## Ba2Mn2Bi2O(11-20) surface [P63/mmc, no. 194]
r2SCAN+rVV10 results
surface energy: 0.8 J/m2

## Sr2CuFeO3S(101) surface [P4/nmm, no. 129]
r²SCAN results
surface energy: 0.9 J/m2

## Co2FeSi(210) surface [Fm-3m, no. 225]
r²SCAN results
surface energy: 2.7 J/m2

## Cu2BeGeS4 [I-42m, no. 121]
r²SCAN results
formation energy: -0.6 eV/atom

## rock-salt tin monophosphide
Ziman's formula (on r2SCAN's electron-phonon coupling, with PBEsol's spin-orbit correction) results
rise of the phonon-limited resistivity with temperature at 300 K in r2SCAN, with any correction for spin-orbit coupling: 0.373 % per K

## RaSr2O3 [P-3m1]
r²SCAN results
lattice thermal conductivity along a at 300 K by the Boltzmann equation in r2SCAN: 2.93 W/(m K)
lattice thermal conductivity along b at 300 K by the Boltzmann equation in r2SCAN: 2.93 W/(m K)
lattice thermal conductivity along c at 300 K by the Boltzmann equation in r2SCAN: 2.40 W/(m K)
free path beyond which half of the heat is carried at 300 K by the Boltzmann equation in r2SCAN: 11.1 nm
mean lattice thermal conductivity with one isotope of each element at 300 K by the Boltzmann equation in r2SCAN: 2.76 W/(m K)
share of the heat-carrying phonons' scattering that is by four-phonon collisions at 300 K by the Boltzmann equation in r2SCAN: 10.7 %

## elpasolite K2NaScF6
G0W0 from r2SCAN results
computed least direct gap by G0W0, before the exciton: 11.63 eV

## W2O3I4 [C2/m, no. 12]
r2SCAN+rVV10 results
remark: the magnetic order is undecided
magnetic moment: 0.0 μB/atom